Computed values

Compound, Space group, Method, Density [g/cm³], Energy above competing phases [meV/atom], Cohesive energy [eV/atom], States at Fermi level [per eV per atom]
Sc5SnTe5, C2/m, r2SCAN+rVV10, 5.46, 19, 4.67, 0.26